First-principles data

We ran r2SCAN+U on NiCo(TeO₃)₂ (C2, monoclinic) (at T = 300 K) and found that its median free path (heat carriers) is 22 nm, its median speed (heat carriers) is 2.2 km/s and its median lifetime (heat carriers) is 9.2 ps. We ran r2SCAN+rVV10 on BiMnSe2I (C2/m) and found that its energy above hull is 4 meV/atom, its cohesive energy is 3.24 eV/atom, its density is 6.66 g/cm³ and its formation energy with spin-orbit coupling is -0.611 eV/atom. We ran r2SCAN + SOC on free carriers (electrons) in TlBr₂ (Pnna, orthorhombic) and found that its Seebeck coefficient at 900 K (doping 1e+18 per cm³) is -631 μV/K, its Seebeck coefficient at 900 K (doping 1e+19 per cm³) is -434 μV/K, its Seebeck coefficient at 900 K (doping 1e+20 per cm³) is -248 μV/K and its Seebeck coefficient at 900 K (doping 1e+21 per cm³) is -93 μV/K. When the Si 2p XPS peak of Ti₅Si₃ (P6₃/mcm, hexagonal) (reference: silicon, in space group 227) is calculated with DFT-r2SCAN, the binding energy from the Fermi level is 98.07 eV, the binding energy shift is -0.72 eV, the initial state part of the shift is -0.45 eV and the screening part of the shift is -0.27 eV.